Simulation summary

Experimentally, Cd0.8Zn0.2Te (alloy, F-43m) has an optical gap of 1.57 eV (300 K, transmission cut-on energy, optical transmission). At the hybrid DFT (HSE06) level, Cd4ZnTe5 [I-4] shows a calculated least direct gap of 1.68 eV and a calculated band gap with spin-orbit coupling of 1.38 eV. At the hybrid DFT (HSE06) level, Br8K2Sr3 [C2, No. 5] shows a calculated least direct gap of 5.60 eV. At the hybrid DFT (HSE06) level, Al2S6Zn3 [R3, No. 146] shows a calculated least direct gap of 3.79 eV. According to r2SCAN+U, Fe7O12Zn2 [I4_1/amd, No. 141] has a calculated least direct gap of 1.83 eV.